First-principles data

With rSCAN, we obtain for delafossite CuInO2 (space group R-3m) a calculated width of the largest electronic gap close to EF of 0.700 eV and a calculated E_LUMO − E_HOMO of 0.700 eV.
Calculations on Ba2TaS2Se2 (space group I4/mmm) with DFT-HSE06 yield a D(E) averaged from about 0.2 eV below to about 0.2 eV above EF of 0.443 states/eV per atom.
Calculations on a substitutional ruthenium impurity at the tin site in NaCl-type tin(II) selenide (sublattice concentration 1/16) with HISS yield a calculated E_LUMO − E_HOMO of 0.178 eV.
Calculations on a substitutional antimony impurity at the selenium site (next to 3 Zr) in ZrSn3S6Se2 (space group P3m1) (sublattice concentration 1/6) with r²SCAN+D3(BJ) yield a substitutional energy of 2.86 eV.
Calculations on an isolated sheet of TaMoS3Se (space group Cm) (2-layer) with MVS (remark: doubtful) yield a workfunction of 6.07 eV.
Calculations on Pt4InP (space group P4/mmm) with LAK yield a D(E) averaged from about 0.4 eV below to about 0.4 eV above EF of 0.305 states/eV per atom.
Calculations on Na4MgZnCl4Br4 (space group Immm) with rMS-RPBEl (remark: doubtful: it includes the strain energy of another functional's geometry) yield a ΔEf of -1.51 eV atom⁻¹.
With PET-OMat-S (machine-learned potential), we obtain for a substitutional antimony impurity at the phosphorus site (next to 3 Al and 1 In) in InAl3P2As2 (space group P1) (sublattice concentration 1/12) a substitutional energy of 0.93 eV.
With DFT-PBEsol, we obtain for neutral antisite tin on the antimony sublattice (site 1 of 2) in AuSn5Sb4 (space group I4/mmm) (30-atom supercell) a D(E) averaged from about 0.4 eV below to about 0.4 eV above EF of 0.492 states/eV per atom.
With PBEsol+D3(BJ), we obtain for the (100) surface of SrCl4 (space group P-1) (20.3 Å film) a calculated bandgap energy of 2.47 eV.
With MS-B86bl, we obtain for the (100) surface of TiPtSi2 (space group Pmn21) (10.0 Å film) (remark: doubtful: it includes the strain energy of another functional's geometry) a surface energy of 1.13 J/m².
With DFT-PBEsol, we obtain for TaNb11(001) surface (space group Immm) (film 9.8 angstroms in thickness) a surface energy of 2.59 J/m².
Calculations on C40 tantalum digermanide (space group P6_422) with PET-OMat-S (machine-learned potential) yield a compression modulus of 152 GPa.
Calculations on the (10-10) surface of Ti2Sn (space group P63/mmc) (8.1 Å film) with DFT-r2SCAN yield a mean nearest-neighbour distance of 2.727 Å, a slab thickness d between the centres of the outermost atoms of 7.176 Å and a smallest interatomic separation of 2.690 Å.
Calculations on CsVSSe2(010) surface (space group P-1) (film 13.1 angstroms in thickness) with r²SCAN+rVV10 yield a total magnetic moment per atom of 0.30 μB per atom.
Calculations on TaPd6Cu5 (space group Cmmm) with DFT-PBEsol yield a compression modulus of 194 GPa.